When the reaction Si-H* + Hf(MeCp)2Me(OMe) → Si-OMe* + HfH(MeCp)2Me (Hf(MeCp)2Me(OMe) = methoxo(methyl)bis(methylcyclopentadienyl)hafnium) on α-cristobalite SiO2(101) with 4.9 Si-H per nm² (1.63 nm² cell, gas at 10 Pa) is calculated with transition-state theory on HSE06-D3(BJ)//r2SCAN+rVV10 (remark: r2SCAN+rVV10 missed its lab check on sticking probabilities; a lower path may exist), the log10 of net reaction events per site per second at 150 °C, disregarding competing reactions is -9.7, the log10 of net reaction events per site per second at 250 °C, disregarding competing reactions is -8.7, the log10 of net reaction events per site per second at 350 °C, disregarding competing reactions is -8.0 and the log10 of net reaction events per site per second at 450 °C, disregarding competing reactions is -7.4.